crystal & symmetry & system & theory & result \\
\hline
CoNiSi$_{2}$As$_{2}$ & R3m, #160 & shear strain of +2.4% between the [1-100] and [11-20] directions & WC & density of states within about 0.2 eV of the Fermi level 0.450 states/eV per atom \\
Ti$_{5}$C$_{2}$N$_{3}$ & R-3m, #166 & - & DFT-PBEsol & volume 9.5 Å³ per atom \\